When NH4Gd(C2O4)2·H2O (space group P2/c) is calculated with r2SCAN+rVV10, the rms displacement of Gd along the a axis at 298 K is 0.101 angstrom, the rms vibrational amplitude of Gd in the b direction at 298 K is 0.100 angstrom, the u_rms,∥c(Gd, 298 K) is 0.105 angstrom, the rms displacement of C along the a axis at 298 K is 0.116 angstrom, the rms vibrational amplitude of C in the b direction at 298 K is 0.117 angstrom and the u_rms,∥c(C, 298 K) is 0.116 angstrom.

When LaV3O9 (space group P21/m) is calculated with r²SCAN, the rms displacement of O along the a axis at 298 K is 0.115 angstrom, the rms vibrational amplitude of O in the b direction at 298 K is 0.110 angstrom and the u_rms,∥c(O, 298 K) is 0.108 angstrom.

When GdRe4Si2 (space group Pnnm) is calculated with r²SCAN, the rms displacement of Si along the a axis at 298 K is 0.066 angstrom, the rms vibrational amplitude of Si in the b direction at 298 K is 0.063 angstrom and the u_rms,∥c(Si, 298 K) is 0.058 angstrom.

When Nb2Co2AlBi (space group I-42d) is calculated with r²SCAN, the u_rms,∥c(Bi, 298 K) is 0.064 angstrom and the u_rms,⊥c(Bi, 298 K) is 0.060 angstrom.

We ran r²SCAN on NdY3S6 (space group P21/m) and found that its rms displacement of S along the a axis at 298 K is 0.087 angstrom, its rms vibrational amplitude of S in the b direction at 298 K is 0.088 angstrom and its u_rms,∥c(S, 298 K) is 0.086 angstrom.

We ran r2SCAN+U on KLi3Fe(C2O4)3 (space group C2/c) and found that its rms displacement of Fe along the a axis at 298 K is 0.127 angstrom, its rms vibrational amplitude of Fe in the b direction at 298 K is 0.121 angstrom, its u_rms,∥c(Fe, 298 K) is 0.122 angstrom, its rms displacement of C along the a axis at 298 K is 0.130 angstrom, its rms vibrational amplitude of C in the b direction at 298 K is 0.131 angstrom and its u_rms,∥c(C, 298 K) is 0.130 angstrom.

When LiVO2 (space group C2/m) is calculated with r2SCAN+U, the rms displacement of O along the a axis at 298 K is 0.072 angstrom, the rms vibrational amplitude of O in the b direction at 298 K is 0.068 angstrom and the u_rms,∥c(O, 298 K) is 0.074 angstrom.

We ran r2SCAN+rVV10 on Cu2CdSnTeSe3 (space group Cm) and found that its rms displacement of Cu along the a axis at 298 K is 0.142 angstrom, its rms vibrational amplitude of Cu in the b direction at 298 K is 0.142 angstrom, its u_rms,∥c(Cu, 298 K) is 0.148 angstrom, its rms displacement of Cd along the a axis at 298 K is 0.134 angstrom, its rms vibrational amplitude of Cd in the b direction at 298 K is 0.138 angstrom and its u_rms,∥c(Cd, 298 K) is 0.137 angstrom.

When hexagonal BaTcO3 is calculated with r²SCAN, the u_rms,∥c(Ba, 298 K) is 0.083 angstrom, the u_rms,⊥c(Ba, 298 K) is 0.076 angstrom, the u_rms,∥c(Tc, 298 K) is 0.055 angstrom, the u_rms,⊥c(Tc, 298 K) is 0.054 angstrom, the u_rms,∥c(O, 298 K) is 0.081 angstrom and the u_rms,⊥c(O, 298 K) is 0.082 angstrom.

When Cu2MgSiSe4 (space group I-42m) is calculated with r²SCAN, the u_rms,∥c(Se, 298 K) is 0.101 angstrom and the u_rms,⊥c(Se, 298 K) is 0.102 angstrom.

We ran r2SCAN+rVV10 on KNiPS4 (space group P42/mnm) and found that its u_rms,∥c(S, 298 K) is 0.166 angstrom and its u_rms,⊥c(S, 298 K) is 0.169 angstrom.

When BiAlS3 (space group P21/c) is calculated with r2SCAN+rVV10, the rms displacement of Bi along the a axis at 298 K is 0.130 angstrom, the rms vibrational amplitude of Bi in the b direction at 298 K is 0.106 angstrom, the u_rms,∥c(Bi, 298 K) is 0.119 angstrom, the rms displacement of Al along the a axis at 298 K is 0.113 angstrom, the rms vibrational amplitude of Al in the b direction at 298 K is 0.092 angstrom and the u_rms,∥c(Al, 298 K) is 0.127 angstrom.